Calculated properties

Cu3TeS3F (space group R3m), Vac_S^× center, supercell size: 32 atoms, reference: pure elements by PBEsol → defect formation energy 1.49 eV